TiZrBa₂O₆ [P4/mmm, #123], biaxially strained by +2% in the (110) plane | GLLB-SC (remark: doubtful) | hole mass (harmonic mean over directions) 1.746 m_e
hexagonal close-packed Lu | PBEsol (remark: without LO-TO splitting) | highest zone-center phonon 127 cm-1
Ga₂TeSe, ultrathin sheet, uniaxial strain of +3% parallel to the shortest primitive vector | HSE06 | calculated band gap 1.83 eV
Hf₃GeO₈ [P4̄3m, #215] | PBEsol | calculated smallest direct gap 4.381 eV